the reaction CH3OH* → CH3* + OH* on Ru(0001) precovered with 2.9 tmm per nm² (1.02 nm² cell, tmm: trimethylenemethane) was studied in RPBE//rev-vdW-DF2 (remark: a lower path, on which other bonds change too, may exist; only an estimate, as no saddle converged; it binds differently on the clean surface), where its energy of the transition state less that on the clean surface, both relative to the gas equals 1.17 eV.
the step CH3CH2OH* → CH3CHOH* + H* on hfac-precovered Ir(111) (1.9 hfac/nm²) (1.61 nm² cell, hfac: hexafluoroacetylacetonate) was studied in rev-vdW-DF2 (remark: this method missed its lab check on clean surfaces' barriers; the barrier may be too high, as the path starts above the reactants' lowest state; the clean surface's cell may differ in width), where its energy of the transition state less that on the clean surface, both relative to the gas equals 0.05 eV.
Within RPBE//rev-vdW-DF2, (CH3)3CNH2* → (CH3)3CNH* + H* on Mo(110) precovered with 5.3 Br/nm² (1.12 nm² surface supercell) (remark: the layer rearranges into a higher form than its reference, and a lower one may exist) is found to have an energy of the transition state less that on the clean surface, both relative to the gas of 1.02 eV.
Within r2SCAN+rVV10//rev-vdW-DF2, N2H4* → 2 NH2* on acac-precovered Rh(211) (1.7 acac/nm²) (1.78 nm² cell, acac: acetylacetonate) (remark: the same calculation in rev-vdW-DF2 missed its lab check on clean surfaces' barriers; the slab's lower magnetic state isn't used; the clean surface's cell may differ in width) is found to have an energy of the transition state less that on the clean surface, both relative to the gas of 0.04 eV.